formula & space group & system & theory & remark & surface energy σ [J/m2] \\
\hline
Fe4Pt5 & I4/mmm & (110) surface, 11.4 Å film & PBEsol & - & 2.6 \\
Zr2NbRh & P4/mmm & (110) surface, 7.0 Å film & r2SCAN+SOC & - & 2.0 \\
orthorhombic TaNb$_2$Mo$_2$Si$_{10}$ & Fmmm & (0 1 0) surface, thickness t = 8.0 Å & r2SCAN+D3(BJ) & - & 2.5 \\
TiNbRu3Al & Amm2 & (010) surface, 4.3 Å film & r2SCAN & - & 2.6 \\
tetragonal Al$_2$BP$_2$As & I$\bar{4}$m2 & (1 0 0) surface, thickness t = 9.1 Å & PBEsol & - & 0.8 \\
monoclinic Sn$_5$Se$_6$ & C2/m & (0 1 0) surface, thickness t = 6.1 Å & LDA & doubtful: it includes the strain energy of another functional's geometry & 0.8 \\
Al2SiTe & I-42d & (110) surface, 6.3 Å film & mBEEF & doubtful: it includes the strain energy of another functional's geometry & 0.8 \\
orthorhombic Ti$_3$W & Cmcm & (0 0 1) surface, thickness t = 4.4 Å & PBEsol & - & 2.1 \\
Pb3Se2Te & P2/m & (110) surface, 3.8 Å film & PET-OMAD-S (machine-learned potential) & - & 0.5 \\
hexagonal GdPdTl & P$\bar{6}$2m & (10$\bar{1}$0) surface, thickness t = 13.3 Å & CHGNet 0.3.0 (machine-learned potential) & - & 0.5 \\
tetragonal ScAlN$_2$ & P4/nmm & (1 0 0) surface, thickness t = 12.3 Å & PET-MAD-S 1.6 (machine-learned potential) & - & 2.7 \\
orthorhombic YTaN$_2$O & Pmc2$_1$ & (0 1 0) surface, thickness t = 6.1 Å & r2SCAN+D3(BJ) & doubtful: it includes the strain energy of another functional's geometry & 1.0 \\